borosilicate glass with four B to 15 Si (modelled as Si30B8O72), reaction Si-O + NH3 → Si-NH2 + H-O of one molecule with one Si-O bond, at one 1.61 Å bond picked as typical, with the attacked Si bonded to 4 O, and the leaving O to 2 Si at an angle of 144° to the bond by transition-state theory on r2SCAN+rVV10 (remark: not checked against measurements; the glass is a bond-switching model; may be several orders of magnitude too high; no tunnelling or back reaction) -> log₁₀ k (k in s⁻¹, from the reactant complex, 25 °C) -21.4, log10(r/s⁻¹) for the per-bond rate r at 25 °C and an equilibrium gas pressure of 1 bar -21.5
H migration at Mo(100) (toward the bulk), H coverage 1.3 atoms/nm², from the most stable subsurface site up to 2.15 Å deep to the most stable site at 2.15–4.3 Å depth, tunneling neglected by BEEF-vdW + harmonic transition-state theory on rescaled rev-vdW-DF2 geometries and vibrations (remark: the same calculation in rev-vdW-DF2 missed its lab check) -> base-10 logarithm of the rate constant in s⁻¹ at 200 °C 9.5, base-10 logarithm of the rate constant in s⁻¹ at 300 °C 10.2, base-10 logarithm of the rate constant in s⁻¹ at 400 °C 10.6